First-principles data

- Nb2 Rh1 W1 (#123): r2SCAN incompressibility 236 GPa
- Pd3 Rh2 Y1 (#65): r2SCAN incompressibility 171 GPa